Calculated properties

r²SCAN predicts that titanium replacing carbon at the Shockley partial of 90° character in C in No. 227 (Burgers vector 1/6⟨112⟩, line along ⟨110⟩, glide plane (111), core structure: glide set, with the double-period reconstruction, one defect per 10.1 Å of line) has a d_min(Ti–X) in bulk, X = any neighboring atom, charge state 0 of 1.80 Å, a net charge on the titanium atom from Löwdin population analysis, for the bulk defect with total charge 0 of 0.89 e and a bulk defect relaxation volume (q = 0) of 11.4 Å^3.